SevenNet-0 (machine-learned potential) run on MgV4AlC2 [P-6m2], neutral C vacancy, 32-atom cell, from the pure elements finished: defect formation enthalpy ΔH_f = 1.86 eV
HSE06 run on SnSi4C2Ge3 [Cm], neutral Ge-on-C antisite, 30-atom cell, from the pure elements (remark: doubtful: it includes the strain energy of another functional's geometry) finished: defect formation enthalpy ΔH_f = -0.64 eV
r2SCAN run on Al₃AsSb₂ [P6₃mc], neutral Sb self-interstitial, 48-atom cell, from the pure elements (remark: doubtful) finished: defect formation enthalpy ΔH_f = 3.54 eV
PBEsol run on SrAg6Zn6 [C2/m], neutral Ag vacancy (site 1 of 3), 26-atom cell, from the pure elements finished: defect formation enthalpy ΔH_f = 0.91 eV
r2SCAN+D3(BJ)-ATM run on RbPS₃ [Immm], neutral S-on-P antisite, 40-atom cell, from the pure elements (remark: doubtful: it includes the strain energy of another functional's geometry) finished: defect formation enthalpy ΔH_f = 2.77 eV
PET-OMat-S (machine-learned potential) run on HfAuCu₄ [F4̄3m], neutral Au vacancy defect, 24-atom cell, from the pure elements finished: defect formation enthalpy ΔH_f = 2.76 eV
r2SCAN run on PdNiGe [P4/nmm], neutral He in an interstitial position, 24-atom cell, from the pure elements finished: defect formation enthalpy ΔH_f = 3.31 eV
OFR2 run on TiTaGe [P31m], neutral Ge vacancy (9-fold site), 27-atom cell, from the pure elements (remark: doubtful: it includes the strain energy of another functional's geometry) finished: defect formation enthalpy ΔH_f = 2.97 eV
PBEsol run on CaLa₃Te₄ [Cmmm], neutral Ca self-interstitial, 32-atom cell, from the pure elements finished: defect formation enthalpy ΔH_f = 2.83 eV
HSE06 run on ScIn₆GaN₈ [C2/m], neutral In vacancy defect (site 1 of 3), 32-atom cell, from the pure elements (remark: doubtful: it includes the strain energy of another functional's geometry) finished: defect formation enthalpy ΔH_f = 6.17 eV
HSE06+D3(BJ) run on IrNiSe₄ [C2/m], neutral Ir vacancy defect, 36-atom cell, from the pure elements (remark: doubtful: it includes the strain energy of another functional's geometry) finished: defect formation enthalpy ΔH_f = 2.49 eV
HSE06 run on CuGa₂Te₄ [I4̄2m], neutral Ga-on-Te antisite, 35-atom cell, from the pure elements (remark: doubtful: it includes the strain energy of another functional's geometry) finished: defect formation enthalpy ΔH_f = 0.81 eV
BEEF-vdW run on Ag₄Sn₃Se₈ [R3̄m], neutral Se vacancy defect (4-fold site), 30-atom cell, from the pure elements (remark: doubtful: it includes the strain energy of another functional's geometry) finished: defect formation enthalpy ΔH_f = 1.86 eV
r2SCAN run on WTiSiGe₃ [C2], neutral W vacancy defect, 36-atom cell, from the pure elements finished: defect formation enthalpy ΔH_f = 1.35 eV
LDA run on Pd2ZnIn [Fm-3m], neutral Pd vacancy, 32-atom cell, from the pure elements (remark: doubtful: it includes the strain energy of another functional's geometry) finished: defect formation enthalpy ΔH_f = 1.21 eV
r2SCAN run on Ac2ZnMnO6 [C2/m], neutral O vacancy (site 1 of 2), 30-atom cell, from the pure elements finished: defect formation enthalpy ΔH_f = 4.53 eV